Computed values

At the vdW-DF2 level, MoF6/TiN(111) (Ti-terminated, clean) (undissociated, 1.08 molecules/nm²) (remark: at best metastable, as a reacted form is lower in r2SCAN+rVV10) shows a shortest adsorbate–surface F–Ti distance of 1.96 angstrom.